Computed values

DFT (LDA) predicts that the (010) surface of VTiSi2 (space group Cmmm) (6.3 Å film) has a net magnetic moment of 0.13 μB/atom. PW91 predicts that tetragonal ordered EuSe0.5S0.5 (space group P4/mmm) (remark: doubtful: it includes the strain energy of another functional's geometry) has an energy of mixing from EuS and EuSe in the Fm-3m structure of 17.68 meV/atom. DFT (PBEsol) predicts that a (010)-oriented orthorhombic ordered Ta0.5Nb0.5As0.5P0.5 surface (space group Imm2) (10.2-Å-thick slab) has a mean distance to the nearest neighbour of 2.512 Å, a distance between the film's outermost nuclei of 8.825 Å and a shortest distance between two atoms of 2.460 Å. DFT (PBE) gives Ag substituting for Zn in Mg2ZnO3 (space group P-3m1) (1 in 4) a net spin moment of the cell of 1 μB and a largest spin moment on one atom of 0.394 μB.